Calculated properties

[r²SCAN] substitutional N at the O site in amorphous InGaZnO₄, charge +1, as N bonded to an O, with O bonded to Ga at 1.99 Å, Zn at 2.34 Å, Zn at 2.47 Å, and N bonded to Ga at 1.94 Å, In at 2.16 Å, In at 2.23 Å (remark: a learned potential made the glass): O-N bond length = 1.525 Å, highest harmonic vibrational frequency of the defect atoms (host fixed) = 760 cm⁻¹, AIM charge q(O) of that atom = -0.86 e, AIM charge q(N) of that atom = -0.91 e